{"formula": "lead(II) metasilicate", "sg": "R32, No. 155", "xc": "DFT-HSE06", "calculated smallest direct gap [eV]": 1.702}
{"formula": "Sn3Si3CGe5", "sg": "P3m1", "xc": "PET-OMat-S (machine-learned potential)", "energy of formation [eV per atom]": 0.26}